Calculated properties

According to r2SCAN, MnCoZn6 [Fm-3m] (remark: doubtful) has a density of 7.915 g/cm³. At the r2SCAN level, MgLa$_2$CoC [#123] (at 8 GPa) shows a change in volume of -8.675 %. At the LAK level, InMn2Rh3 [P4/mmm] (-1.6% uniaxial strain along [001]) shows a net magnetic moment of 1.5 μB/atom. At the rigid-ion Morse (force field) level, Mg$_6$TiO$_8$ [#225] (remark: without LO-TO splitting) shows a highest zone-center phonon frequency of 781 cm-1. At the PBEsol level, TaNbO$_5$ [#129] shows a lattice constant a of 7.058 Å, a lattice constant c of 3.954 Å, a density of 5.966 g/cm³ and a mean distance to the nearest neighbour of 1.844 Å. At the r2SCAN level, BeMg$_4$S$_5$ [#160] shows a formation energy of -1.5 eV/atom. At the r2SCAN level, La$_2$Ni$_2$SnSiP$_2$ [#99] shows a density of 6.000 g/cm³, a mean distance to the nearest neighbour of 2.519 Å, a lattice constant a of 4.145 Å, a lattice constant c of 9.727 Å and a mean distance from the P site to its first shell of neighbours of 2.827 Å. At the PBEsol level, GaSbO4 [Pnc2] shows a shear modulus (Hill average) of 95.42 GPa, a Young's modulus (Hill average) of 246.7 GPa, a Poisson's ratio (Hill average) of 0.293, a longitudinal speed of sound in a polycrystal of 7.016 km/s and a transverse speed of sound in a polycrystal of 3.799 km/s.